According to LDA on r2SCAN+rVV10 geometries, a free-standing (111) film of 6 cation layers cut from polar orthorhombic (Pca21) Hf0.5Zr0.5O2 (polar axis c, Hf and Zr in alternate planes, 1×2 cell, with 2 × (OH⁻ added on the positive face and H⁺ added on the negative face), doped with 2 La for Hf and 1 O vacancy per 91 Å² cell, dopants in the outermost cation layer at the polarization's negative face) (remark: not checked against measurements; includes a lasting rearrangement of the host; sensitive to the arrangement of H) has a doping-induced change in the vacuum level difference (positive polar surface minus negative polar surface) of 0.54 eV.